Crystal, Symmetry, System, Theory, Remark, Result
4H-silicon carbide, "P63mc, hexagonal", "point defect Fe_i, 4H polytype, neutral, 2 unpaired electrons, averaged over directions", PBEsol (partly with r2SCAN force constants) + T-matrix and Boltzmann transport, "the same calculation in r2SCAN missed its lab check; leaves out scattering by the defect's spin or reorientation; from a small supercell, whose images affect the defect strongly; rough, as its distortion may be an artifact of one k-point", defect concentration n_d that lowers κ_L by 10% at 300 K 2.4e+18 cm⁻³; defect concentration n_d that lowers κ_L by 50% at 300 K 3.9e+19 cm⁻³
a-HfO2 with an OH site density of 6.7 sites/nm², -, "reaction CF3C2H4SH → C3H4F3S* + H* (by S-H scission), 1.19 nm² cell", HSE06-D3(BJ)//r2SCAN+rVV10, not checked against measurements; one patch of a glass that a learned potential made; the product is barely a minimum, "reaction energy to the adsorbed products, relative to the separated reactants -1.02 eV"